1. the reaction Ir(C2H4)2(acac)* → Ir(C2H4)(acac)* + C2H4* on Ir(211) precovered with 7.7 CO per nm², 1.82 nm² cell, acac: acetylacetonate: r2SCAN+rVV10//rev-vdW-DF2 (remark: the same calculation in rev-vdW-DF2 missed its lab check on clean surfaces' barriers; DFT didn't follow the whole path; the clean surface's value is doubtful; it binds differently on the clean surface) ΔΔE_TS (covered − clean, each vs. gas phase) 3.26 eV
2. initially bare Rh(100), after adsorbing 10.5 Cl per nm², removal of one surface atom as Rh(g), 1.15 nm² cell: r2SCAN+rVV10 (remark: not checked against measurements; an upper bound; r2SCAN+rVV10's magnetism here may be an artefact) lowest-energy removal cost among the sites examined, any ligands taken off the surface 6.01 eV